Calculated properties

alpha-Al₂O₃ (No. 167), Be_Al defect, charge -1, C3 symmetry; PBEsol at r2SCAN's lattice; ⟨d(Be–O)⟩ over 3 O neighbors of the defect Be: 1.648 Å